Computed values

dissociation of adsorbed CN into C* and N* on Rh(211) / optB88-vdW//rev-vdW-DF2 (remark: not checked against measurements) / reaction energy (each species adsorbed separately) 0.04 eV
clean copper (111) surface, reaction [C2H3O2]* + HfCp(NMe2)3 → NMe2* + [C2H3O2]Hf(C5H5)(NMe2)2* (HfCp(NMe2)3 = (cyclopentadienyl)tris(dimethylamido)hafnium) at a full inhibitor layer of acetic acid (bound by AcOH → C2H3O2* + ½ H2; 6.7 per nm²), less one molecule per cell,, 1.48 nm² surface unit cell / optB88-vdW//r²SCAN+rVV10 (remark: not checked against measurements; other bonds change too) / reaction energy (from the separated reactants to the adsorbed products) -0.47 eV
Mo native oxide, modeled as a-MoO3 with 4.1 OH/nm², reaction O-H* + Hf(NMe2)4 → O-Hf(NMe2)3* + HNMe2 (Hf(NMe2)4 = tetrakis(dimethylamido)hafnium), 1.46 nm² surface unit cell / r²SCAN+rVV10 (remark: not checked against measurements; a structure isn't fully relaxed; its electronic state is in doubt; one patch of a glass that a learned potential made; the path was followed in a higher electronic state) / reaction energy (from the separated reactants to the adsorbed products) -3.35 eV / desorption energy of the gaseous product 1.45 eV
amorphous InGaZnO4 with an OH coverage of 6.9 nm⁻², etch step *Ga + *OH + HF(g) + HF(g) → *Ga-F + HF(g) + H2O(g) (HF turning OH into H2O, with a second HF as the proton's relay, with its F going to Ga), surface unit cell of 1.16 nm² / RPBE//r²SCAN+rVV10 (remark: not checked against measurements; one patch of a glass that a learned potential made; the product is barely a minimum; the surface is metastable, as it has a lower form) / reaction energy (from the separated reactants to the adsorbed products, before desorption) -0.85 eV / desorption energy of both gaseous products 0.32 eV
Mo(NH)Br4_ads + H_ads → Mo(NH)Br3_ads + HBr_ads on Mo2N(001) (β phase, Mo/N-terminated) / RPBE//rev-vdW-DF2 (remark: this method puts whole depositions too far uphill; the program warned about an electronic state) / reaction energy (each species adsorbed separately) 1.29 eV
clean tungsten (110) surface, reaction AlMe2(OiPr) → AlMe(OiPr)* + Me* (AlMe2(OiPr) = isopropoxodimethylaluminium) at a full inhibitor layer of acetylacetone (enol) (bound by Hacac → C5H7O2* + ½ H2; 2.7 per nm²), 1.48 nm² surface unit cell / r²SCAN+rVV10 (remark: not checked against measurements) / reaction energy (from the separated reactants to the adsorbed products) -0.22 eV
the reaction CH2C(CH)OH* → CH2C(CH)O* + H* on Ru(10-15) / rev-vdW-DF2 (remark: not checked against measurements) / reaction energy (each species adsorbed separately) -0.83 eV
Ge-terminated Si(001)-(2×1), clean apart from the reaction site, with Ge as the top atomic layer, reaction SiH2CH3* → SiH2* + CH3* (decomposition of an adsorbed fragment; the group's CH3 moves to a surface Ge atom that is two bonds from its site, and its Si atom bonds to a surface Ge atom that is two bonds from its site) at the two atoms of one dimer (Ge-SiH2CH3 and Ge-H), surface cell area 2.36 nm² / HSE06-D3(BJ)//r²SCAN+rVV10 (remark: not checked against measurements; a state with two lone dangling bonds may have a lower, spin-polarized form) / reaction energy 0.19 eV
PtCl(CO)2* decomposition to PtCl(CO)* + CO* on an Si-terminated PtSi(011) slab with axes labelled so that b < a < c / RPBE//rev-vdW-DF2 (remark: this method puts whole depositions too far uphill; a bond is so stretched that an adsorbate may be little more than its pieces) / reaction energy (each species adsorbed separately) -0.64 eV
elementary step CH3CH2CH3* + * → CH3CH2CH2* + H* on θ-CuAl2(001) with Al termination / rev-vdW-DF2 (remark: not checked against measurements) / reaction energy (each species adsorbed separately) 0.29 eV
reaction SiF* + H* → HF* + Si* on Ru/Si-terminated CsCl-type RuSi(110) / rev-vdW-DF2 (remark: not checked against measurements) / reaction energy (each species adsorbed separately) 1.78 eV
*Al(C2H5)2(CH3O) → *Al(C2H5)(CH3O) + *C2H5 on the Al-terminated (110) facet of Al3Ta / RPBE//rev-vdW-DF2 (remark: this method puts whole depositions too far uphill) / reaction energy (each species adsorbed separately) -0.09 eV